Within DFT-PBEsol, the (100) face of RbCrI3 (rubidium chromium iodide) (C2/m) (13.6 Å thin film) is found to have a surface energy of 0.08 J/m².
A Ge substitutional on Ga (6-fold site) in Y3Cu2Ga9 intermetallic (C2/m) (1 of 18 replaced) was studied in DFT-PBEsol, where its substitution energy equals 0.25 eV.
The neutral Co self-interstitial in LaYCo2 intermetallic (Amm2) (28 atoms per supercell) was studied in DFT-PBEsol, where its density of states within about 0.4 eV of the Fermi level equals 1.167 states/eV per atom, its spin polarisation near the Fermi level equals -10.73 %, its net spin moment of the cell equals 2.23 μB and its largest spin moment on one atom equals 0.615 μB.
A neutral Mg vacancy in MgPt6Sn intermetallic (P4/mmm) (32 atoms per supercell) was studied in r2SCAN+SOC, where its density of states within about 0.4 eV of the Fermi level equals 0.666 states/eV per atom.
An Y substitutional on Ca in Ca2RuIr3Si4 (calcium ruthenium iridium silicide) (P-4m2) (1 of 8 replaced) was studied in BEEF-vdW, where its density of states within about 0.4 eV of the Fermi level equals 0.462 states/eV per atom.
Within DFT-HSE06, the (101) face of CuSO4 (copper sulphate) (P-42c) (11.8 Å thin film) is found to have an ionization potential of 9.14 eV.
Within HISS, Ta6Nb5 intermetallic (C2/m) is found to have a density of states within about 0.4 eV of the Fermi level of 1.063 states/eV per atom.
Sc2Sb2S3Te3 (Pm) was studied in PET-OMAD-S+D3(BJ) (machine-learned potential), where its volume equals 24.8 Å³ per atom.
Within DFT-r2SCAN, the (100) surface of LaSnSe (I4/mmm) (4.2 Å film) is found to have a density of states within about 0.2 eV of the Fermi level of 0.712 states/eV per atom.
The (010) face of AuGaSe2 (gold gallium selenide) (Pna2_1) (12.8 Å thin film) was studied in DFT (LDA), where its electron affinity equals 4.28 eV.
A Hf substitutional on Ca in Ca2LaAl9 intermetallic (R-3m) (1 of 8 replaced) was studied in DFT-PBEsol, where its density of states within about 0.4 eV of the Fermi level equals 0.452 states/eV per atom.
Within r2SCAN+D3(BJ), an isolated sheet of Pt2TaS3Se3 (Cm) (2L) (remark: doubtful) is found to have a work function of 4.66 eV.
Within SCAN+rVV10, Mg6Ga5Al (Immm) is found to have a density of states within about 0.4 eV of the Fermi level of 0.337 states/eV per atom.
The (001) face of BaMgAg intermetallic (Pnma) (17.9 Å thin film) was studied in DFT-r2SCAN, where its work function equals 2.22 eV.
Within HISS+SOC, Ca2GeS4(001) surface (Fddd) (11.3 Å thin film) is found to have an electron affinity of 3.41 eV.
Within DFT-PBEsol, ZnMgCd6S6Se2 (Fmm2) is found to have a volume of 24.5 Å³ per atom.
Within DFT-r2SCAN, NiAu5In4 (P-1) (remark: doubtful: the k-mesh, or the interpolation on it, may be too coarse) is found to have a lattice constant a of 3.935 Å and a lattice constant c of 9.796 Å.
A Hf substitutional on Y (next to 12 Si) in Y2RhSi3 (yttrium rhodium silicide) (P6_3/mmc) (1 of 8 replaced) was studied in DFT-HSE06 (remark: doubtful: it includes the strain energy of another functional's geometry), where its substitution energy equals 0.99 eV.
The (101) face of La3Ti2N6 (lanthanum titanium nitride) (I4/mmm) (11.6 Å thin film) was studied in DFT-r2SCAN, where its mean distance to the nearest neighbour equals 2.099 Å, its distance between the film's outermost nuclei equals 11.08 Å and its shortest distance between two atoms equals 1.880 Å.
SrAu5Zn (I-4m2) was studied in DFT-HSE06, where its density of states within about 0.2 eV of the Fermi level equals 0.326 states/eV per atom.
Within vdW-DF3-opt1, LaCoAl intermetallic (Pbcm) is found to have a density of states within about 0.4 eV of the Fermi level of 0.778 states/eV per atom.
Ba2SrRuO6 (barium strontium ruthenium oxide) (R-3) was studied in DFT-r2SCAN (remark: not the ground state), where its density of states within about 0.4 eV of the Fermi level equals 0.349 states/eV per atom, its spin polarisation near the Fermi level equals 98.74 % and its largest spin moment on one atom equals 1.412 μB.
Within DFT-HSE06, a Sn substitutional on In (site 3 of 4) in GaIn2PAs2 (P3m1) (1 of 12 replaced) is found to have a computed widest gap near the Fermi level of 0.261 eV and a computed gap between filled and empty levels of 0.000 eV.
Within DFT-r2SCAN, the (110) face of Sc3PdNi2 intermetallic (P4/mmm) (9.0 Å thin film) is found to have a mean distance to the nearest neighbour of 2.610 Å, a distance between the film's outermost nuclei of 6.889 Å and a shortest distance between two atoms of 2.490 Å.
A neutral Sn-on-Se antisite in AgCu2SnSe4 (I-42m) (32-atom cell, from the pure elements) was studied in r2SCAN+rVV10 (remark: doubtful: it includes the strain energy of another functional's geometry), where its formation energy equals 1.02 eV.
Within DFT-PBEsol, the (110) surface of Hf5Rh4Cu (P4/mmm) (6.9 Å film) is found to have a work function of 4.13 eV.
Within DFT-HSE06, a (100) film of NbPd8 (about 8 Å thick ({110} on the underlying cubic axes), with Ni for the outermost Pd) is found to have a net magnetic moment of 0.33 μB per atom.
A Te substitutional on Se in Ti3Se (titanium selenide) (P1) (1 of 8 replaced) was studied in DFT-r2SCAN, where its substitution energy equals 1.32 eV.
The (100) surface of MgAc2O4 (I4/mmm) (5.9 Å film) was studied in DFT-r2SCAN, where its ionization potential equals 3.42 eV.
A Bi substitutional on Hf in HfTe5 (hafnium pentatelluride) (Cmcm) (1 of 6 replaced) was studied in r2SCAN+rVV10, where its lattice constant a equals 4.027 Å, its lattice constant b equals 14.93 Å, its lattice constant c equals 13.74 Å, its mean distance from the doped site to its 8 nearest neighbours equals 3.175 Å and its change in volume per atom equals 2.640 %.
Within DFT-PBEsol, AlIn4P3Sb2(100) surface (I-4m2) (8.6 Å thin film) is found to have a surface energy of 0.59 J/m².
Within DFT-r2SCAN, the (0001) face of Mg4Pt3 intermetallic (R-3m) (14.1 Å thin film) is found to have a mean distance to the nearest neighbour of 2.666 Å, a distance between the film's outermost nuclei of 12.40 Å and a shortest distance between two atoms of 2.660 Å.